First-principles data

According to LDA, the Ti<sub>5</sub>Mo<sub>3</sub>(110) surface in #123 (6.7 Å thick) has an average DOS within approximately ±0.2 eV of the Fermi level of 1.646 states/eV per atom.
At the r²SCAN level, a (100)-cut slab of Ta<sub>2</sub>NbAl<sub>2</sub> (approximately 14 Å thick, indexed in the ordered unit cell, with Zn on the outermost Al sites) shows an average DOS within approximately ±0.2 eV of the Fermi level of 0.722 states/eV per atom.
According to GGA-PBEsol, In4PSb3 in R3m has an average DOS within approximately ±0.2 eV of the Fermi level of 0.051 states/eV per atom, a Voigt–Reuss–Hill shear modulus of 21.58 GPa, a modulus of elasticity (Hill average) of 56.10 GPa, a stiffness matrix element C11 of 78.42 GPa, a stiffness matrix element C12 of 32.41 GPa and a stiffness matrix element C13 of 27.73 GPa.
At the GGA-PBEsol level, ErNiC<sub>2</sub> in #38 shows an average DOS within approximately ±0.2 eV of the Fermi level of 1.889 states/eV per atom, an average Fermi velocity of 0.596 10⁵ m/s, a spin polarisation near the Fermi level of -88.03 % and a highest spin moment of any atom of 2.574 μ_B.
According to HSE12s, SrZnIn2Sn in I4mm has an average DOS within approximately ±0.2 eV of the Fermi level of 0.215 states/eV per atom.
At the GGA-PBEsol level, the Hf<sub>2</sub>Co<sub>4</sub>Ga<sub>3</sub>(001) surface in #12 (7.8 Å thick) shows an average DOS within approximately ±0.2 eV of the Fermi level of 0.728 states/eV per atom and a highest spin moment of any atom of 0.000 μ_B.
According to GGA-PBEsol, the MnRhSb(110) surface in #216 (10.6 Å thick) has an average DOS within approximately ±0.2 eV of the Fermi level of 0.675 states/eV per atom, a spin polarisation near the Fermi level of 0.17 % and a highest spin moment of any atom of 3.852 μ_B.
According to r²SCAN, the (100) surface of BaScSi in P4/nmm (11.9 Å film) has an average DOS within approximately ±0.2 eV of the Fermi level of 1.009 states/eV per atom.
At the r²SCAN level, the (100) surface of Pt2CuIn in I4/mmm (8.1 Å film) shows an average DOS within approximately ±0.2 eV of the Fermi level of 0.402 states/eV per atom.
According to optB88-vdW, CaYAuSn in #216 has an average DOS within approximately ±0.2 eV of the Fermi level of 0.395 states/eV per atom and an average Fermi velocity of 4.719 10⁵ m/s.
According to GGA-PBEsol, the (100) surface of IrSi in P21/c (16.8 Å film) has an average DOS within approximately ±0.2 eV of the Fermi level of 0.344 states/eV per atom.
At the GAM level, the TiRu<sub>3</sub>Al<sub>2</sub>(110) surface in #123 (8.5 Å thick) shows an average DOS within approximately ±0.2 eV of the Fermi level of 0.759 states/eV per atom.
At the GGA-PBEsol level, the Hf<sub>2</sub>ZrC<sub>2</sub>N(11-20) surface in #156 (6.5 Å thick) shows an average DOS within approximately ±0.2 eV of the Fermi level of 0.493 states/eV per atom.
According to r2SCAN+SOC, the MgAu<sub>6</sub>Zn<sub>5</sub>(001) surface in #71 (19.7 Å thick) has an average DOS within approximately ±0.2 eV of the Fermi level of 0.260 states/eV per atom.
At the r²SCAN level, the (010) surface of Ni3Cu in C2/m (6.2 Å film) shows an average DOS within approximately ±0.2 eV of the Fermi level of 1.030 states/eV per atom, a spin polarisation near the Fermi level of -72.51 % and a highest spin moment of any atom of 0.839 μ_B.
At the HSE level, the Au<sub>2</sub>Zn<sub>3</sub>(10-10) surface in #164 (11.1 Å thick) shows an average DOS within approximately ±0.2 eV of the Fermi level of 0.253 states/eV per atom.